Calculated properties

Formula; Space group; Case; Method; Result
Ge2CuS3; P-3m1; -; PET-OMAD-S (machine-learned potential); "Hill shear modulus 23.79 GPa; VRH Young's modulus 65.42 GPa; C11 122.4 GPa; C12 71.75 GPa; C13 69.10 GPa; C33 122.1 GPa"
Pd3Fe2Co; Cm; -; MACE-MPA-0 (machine-learned potential); "Hill shear modulus 60.28 GPa; VRH Young's modulus 160.4 GPa; Poisson's ratio (Voigt–Reuss–Hill average) 0.331; longitudinal sound velocity v_l (polycrystalline) 4.934 km/s; transverse elastic wave velocity in the polycrystal 2.483 km/s; elastic-constant Debye temperature T_D 345.1 K"
MgSc2Rh; P4/mmm; lattice parameters set to MgSc2Co values; PET-OMat-S (machine-learned potential); "Hill shear modulus 19.66 GPa; VRH Young's modulus 52.19 GPa; C11 141.6 GPa; C12 42.94 GPa; C13 72.76 GPa; C33 58.56 GPa"
MgCd2Sn2Se5; R-3m; -; PBEsol; "Hill shear modulus 28.20 GPa; VRH Young's modulus 73.63 GPa; C11 98.74 GPa; C12 42.21 GPa; C13 48.07 GPa; C33 93.67 GPa"
C4H6Se4; P21/c; lattice parameters set to C4H6S4 values; rVV10; "Hill shear modulus 7.43 GPa; VRH Young's modulus 20.59 GPa; Poisson's ratio (Voigt–Reuss–Hill average) 0.385"
CrMnRh4Al2; P4/mmm; -; SevenNet-l3i5 (machine-learned potential); "Hill shear modulus 51.34 GPa; VRH Young's modulus 141.6 GPa; C11 304.8 GPa; C12 90.32 GPa; C13 188.7 GPa; C33 207.6 GPa"
Pb3ZnSe2Te2; Pmm2; -; PBEsol; "Hill shear modulus 20.94 GPa; VRH Young's modulus 53.02 GPa; Poisson's ratio (Voigt–Reuss–Hill average) 0.266; longitudinal sound velocity v_l (polycrystalline) 2.921 km/s; transverse elastic wave velocity in the polycrystal 1.649 km/s"
LaNi2In; Amm2; -; SevenNet-l3i5 (machine-learned potential); "Hill shear modulus 22.46 GPa; VRH Young's modulus 61.77 GPa; energy relative to the Pmma phase 78.13 meV/atom; Poisson's ratio (Voigt–Reuss–Hill average) 0.375; longitudinal sound velocity v_l (polycrystalline) 3.760 km/s; transverse elastic wave velocity in the polycrystal 1.680 km/s"